At the r2SCAN+rVV10 level, Tc12NaBr25 (P-1, #2) shows a formation energy of -0.56 eV/atom.
At the r2SCAN meta-GGA level, ZnMn6GeN2 (P4/mmm, #123) shows a density of 6.52 g/cm^3, a decomposition energy ΔEd (compound minus competing phases) of 6 meV per atom, an atomisation energy per atom of 3.81 eV/atom and a DOS at EF of 0.36 per eV per atom.
According to r2SCAN meta-GGA, Au5Cu3 (P4/mmm, #123) has a formation energy of -0.05 eV/atom.
According to r2SCAN meta-GGA, NiSc2Si3 (Pmmn, #59) has a formation energy of -0.80 eV/atom.
According to r2SCAN+DMFT at 600 K with a fixed double counting, Co2VSi (Fm-3m) (double counting: fixed, kelvin: 600) has a magnetic-ion character at the poorer band edge in DMFT, set to 0 if gapless or if a wide band determines the gap of 0.00 %.
According to r2SCAN+rVV10, Al2InP3(010) surface (Cc, #9) has a semilocal electron affinity χ = E_vac − EC of 3.89 eV and an ionisation potential from a semi-local functional of 5.75 eV.
At the r2SCAN meta-GGA level, BaSeO4 (barium selenate) (I4_1/a, #88) shows a total magnetic moment per atom of 0.00 Bohr magnetons per atom.
At the a hydrogen-like model (on r2SCAN's band mass) level, an In-for-Cd substitution (In(Cd)) in CdBeSi2P4 (I-4, #82) (remark: a hydrogen-like estimate) shows a HSE06 donor ionization energy of 0.04 eV and a deepest defect level from the nearest band edge (HSE06) of 0.04 eV.
According to r2SCAN+U, CaMgFe2Ti2P6O24 (R3, #146) has a total magnetic moment per atom of 0.00 Bohr magnetons per atom.
At the r2SCAN, against HSE06's band edges level, a Ga-for-Sn substitution (Ga(Sn)) in SnBi12O20 (I23, #197) shows a donor energy level below the bottom of the conduction band of 3.20 eV, an acceptor charge transition level referenced to the VBM of 0.44 eV, a depth of the deepest CTL from the closest band edge of 0.44 eV, a defect luminescence band maximum of 2.30 eV and a classical capture barrier of 1.73 eV.
According to r2SCAN+rVV10, In4AsP3 (Amm2, #38) has an average volume per atom of 26.1 Å3/atom.
At the r2SCAN meta-GGA level, ZnTi4N2 (P6_3/mmc, #194) shows a density of 5.28 g/cm^3, a decomposition energy ΔEd (compound minus competing phases) of 74 meV per atom, an atomisation energy per atom of 5.48 eV/atom and a DOS at EF of 0.74 per eV per atom.
According to r2SCAN meta-GGA, Sc2OsPb (P4/mmm) (remark: with spin-orbit coupling) has a decomposition energy ΔEd (compound minus competing phases) of 36 meV per atom.
According to r2SCAN meta-GGA, an interstitial N atom (N(i)) in Li5As4 (C2/m, #12) has an Eb of one added N atom of -0.95 eV, an effective volume of one added nitrogen atom of 1.2 Å³ and a change in total magnetic moment of the cell on adding one N atom of 0.00 Bohr magnetons.
According to r2SCAN meta-GGA, Ta6CN (P-31c, #163) has an average volume per atom of 14.9 Å3/atom.
According to r2SCAN+U+rVV10, vanadium(IV) oxide(B) (C2/m, #12) has a total magnetic moment per atom of 0.33 Bohr magnetons per atom.